1. cubic Sb (Pm-3m), started as P21/m: DFT (PBE) (remark: doubtful) mean density of states in a window of roughly ±0.4 eV centred on E_F 0.553 states/eV per atom
2. trigonal Al3B5N8 (P3m1): DFT (r2SCAN) mean density of states in a window of roughly ±0.4 eV centred on E_F 0.155 states/eV per atom
3. C14 ScFe2 (P63/mmc), -3% biaxial strain in the (10-10) plane: DFT (PBEsol) mean density of states in a window of roughly ±0.4 eV centred on E_F 0.993 states/eV per atom, spin polarization near the Fermi level 0.50 %, largest local spin magnetic moment μ_spin 1.313 μ_B, half-trace of the in-plane stress tensor (compression negative) -8.732 GPa
4. PbSi7C4 (P3m1): rev-vdW-DF2 mean density of states in a window of roughly ±0.4 eV centred on E_F 0.181 states/eV per atom
5. SnGeSb4Te8 (C2/m), -0.8% biaxial strain in the (100) plane: DFT (LDA) mean density of states in a window of roughly ±0.4 eV centred on E_F 0.430 states/eV per atom
6. rhombohedral VPO3 (R3m): DFT (PBEsol) (remark: not the ground state; doubtful) mean density of states in a window of roughly ±0.4 eV centred on E_F 0.656 states/eV per atom
7. monoclinic ordered WSe0.5Te1.5 (P21/m): rev-vdW-DF2 mean density of states in a window of roughly ±0.4 eV centred on E_F 0.275 states/eV per atom
8. rhombohedral NiAl5 (R-3c): BLYP mean density of states in a window of roughly ±0.4 eV centred on E_F 0.475 states/eV per atom
9. orthorhombic Li4MoCo3P4 (Amm2): DFT (PBE) mean density of states in a window of roughly ±0.4 eV centred on E_F 0.422 states/eV per atom
10. Mo3ZrS8 (P-6m2): r²SCAN+rVV10 mean density of states in a window of roughly ±0.4 eV centred on E_F 0.135 states/eV per atom
11. trigonal Hf3Zr3Al6C10 (P3m1), +4.5% biaxial strain in the (11-20) plane, other dimensions held: DFT (PBE) mean density of states in a window of roughly ±0.4 eV centred on E_F 0.100 states/eV per atom, total energy per atom referenced to zero strain 65.55 meV per atom, half-trace of the in-plane stress tensor (compression negative) 17.38 GPa
12. orthorhombic TiTa2NbO8 (Imm2): DFT (PBEsol) mean density of states in a window of roughly ±0.4 eV centred on E_F 0.499 states/eV per atom, spin polarization near the Fermi level 9.83 %